Calculated properties

Task: estimate the HISS result for N_{i} in monoclinic ZrO2 (net spin 1 μB at charge -2 and 0 μB at charge -3) (remark: one charge is never the lowest (negative U)).
Answer: total mass-weighted distortion ΔQ (-2/-3) 5.56 amu^½ Å and largest shift in atomic position between the relaxed -2 and -3 charge states 0.45 angstrom

Task: estimate the PBEsol result for the P21/c monoclinic phase of HfO2 with C dopants at 1.56% of anion sites and charge-neutralizing O vacancies at 1.56% of sites (stress-free, Hf32CO62 cell).
Answer: one third of the trace of the static dielectric tensor at fixed strain 18.2, smallest principal value of εr^S (static) 15.5, intermediate principal static dielectric constant at constant strain 19.0 and ε_max^S (static, largest principal value) 20.3

Q: What does rev-vdW-DF2 give for the band of the torsion of OH bonded to Hf (mixed with the skeletal bend at Hf bonded to Cl and four O; the lower in wavenumber of 2 such; one mode per cell) at the reacting site before the step O-HfCl(OH)2* + H2O → O-Hf(OH)3* + HCl (earlier: HfCl4 binds at O-H and loses Cl as HCl, then H2O replaces the grafted group's Cl with OH, releasing HCl (twice)) on α-cristobalite SiO2(101) with a single-silanol density of 4.9 nm⁻² (1.6 nm² cell) (remark: such values missed their lab check in r2SCAN+rVV10; less sure, as it couples to atoms that were held)?
A: The ω_harm is 307 1/cm.

Task: estimate the r2SCAN result for Si diffusion along the Σ11 (332)[1-10] symmetric tilt grain boundary in bcc Mo (remark: this method missed its lab check).
Answer: diffusion barrier of the Si_MoV_Mo pair along [1-10] 2.00 eV, diffusion barrier of the Si_MoV_Mo pair along [11-3] 1.77 eV, diffusion barrier of the Si interstitial or interstitialcy along [1-10] 2.41 eV and diffusion barrier of the Si interstitial or interstitialcy along [11-3] 2.04 eV